Al replacing Mg in ilmenite-type MgGeO3 (R-3) (in the growth limit that most favours this defect) was studied in r2SCAN with HSE06 band edges (remark: further charges may be stable), where its formation energy with Fermi level at valence band top (charge +1) equals -2.96 eV and its formation energy with Fermi level at valence band top (charge -1) equals 8.74 eV.